DFT results

With PBEsol, we obtain for AuIn4 (C2/m) (+1% biaxial strain in the (100) plane) a density of states within about 0.2 eV of the Fermi level of 0.400 states/eV per atom, an energy relative to the unstrained cell of 1.063 meV/atom and a mean in-plane stress, positive in tension of 0.832 GPa. Calculations on NbMoSe₄ (P6̄m2) with rSCAN yield a density of states within about 0.2 eV of the Fermi level of 0.447 states/eV per atom. With PBEsol, we obtain for LaGaGe (P-6m2) (remark: doubtful) a density of states within about 0.2 eV of the Fermi level of 0.228 states/eV per atom. Calculations on SnPbGe₂ (Pmm2) (-1.6% biaxial strain in the (100) plane) with PBE yield a density of states within about 0.2 eV of the Fermi level of 0.166 states/eV per atom. With PBEsol, we obtain for CoRu (R3̄m) (on the lattice of CoFe) (remark: doubtful) a density of states within about 0.2 eV of the Fermi level of 1.175 states/eV per atom. With AM05, we obtain for WC-type tungsten mononitride a density of states within about 0.2 eV of the Fermi level of 0.484 states/eV per atom, a mean Fermi velocity of 7.428 10⁵ m/s, a Drude plasma energy (mean over directions) of 8.537 eV, a Drude plasma energy (in the basal plane) of 8.294 eV, a Drude plasma energy (along c) of 9.005 eV and a resistivity times mean free path, ρλ (mean over directions) of 5.212 10⁻¹⁶ Ω m². With PBEsol, we obtain for MnCoPd3Ni3 (P-4m2) (+3% biaxial strain in the (100) plane, other dimensions held) a density of states within about 0.2 eV of the Fermi level of 1.166 states/eV per atom, a spin polarisation near the Fermi level of -66.61 %, a largest spin moment on one atom of 3.613 μB and a mean in-plane stress, positive in tension of 10.73 GPa. Calculations on niobium nitride (P6₃mc) with revPBE yield a density of states within about 0.2 eV of the Fermi level of 0.294 states/eV per atom and a mean Fermi velocity of 3.310 10⁵ m/s.